Simulation summary

free-standing slab model of the anatase (I41/amd) TiO2 (100) surface containing 8 cation layers, (2×1) surface cell of 72 Å², 4 HCl adsorbed per side by LDA on r2SCAN+rVV10 geometries (remark: not checked against measurements; these methods wrongly put other TiO2 phases below rutile) -> 0 K formation energy E_f relative to bulk rutile (P42/mnm) and HCl(g) -125.1 meV per cation, energy of the parent bulk crystal relative to bulk rutile (P42/mnm) -35.8 meV per cation